{"compound": "substrate-free Hf₀.₅Zr₀.₅O₂ film 8 cation layers thick, cut parallel to the (100) plane of the tetragonal P42/nmc crystal", "system": "orientation given in the axes of a 3.6 × 3.6 × 5.2 Å cell, Hf planes alternating with Zr planes, 3 HF per surface, in-plane cell area 37 Å²", "method": "r2SCAN+rVV10", "remark": "not checked against measurements", "relative energy of the parent bulk polymorph, referenced to bulk monoclinic P21/c [meV per cation]": 94.5}
{"compound": "slab model of the orthorhombic Pbcn ZrO₂ (100) surface (free-standing, 6 cation layers)", "system": "Miller indices referred to a 5.0 × 5.6 × 5.2 Å cell, NH substituted for O, 1 per 29 Å² surface cell on each side", "method": "r2SCAN+rVV10", "remark": "not checked against measurements", "relative energy of the parent bulk polymorph, referenced to bulk monoclinic P21/c [meV per cation]": 142.5}
{"compound": "a free-standing (101) film of 8 cation layers cut from polar orthorhombic (Pca21) HfO2", "system": "polar axis c, with 1 × (O replaced by 2 Cl) on each face per 36 Å² cell", "method": "one-shot HSE06 on r2SCAN+rVV10 orbitals and geometries", "remark": "not checked against measurements", "relative energy of the parent bulk polymorph, referenced to bulk monoclinic P21/c [meV per cation]": 71.9}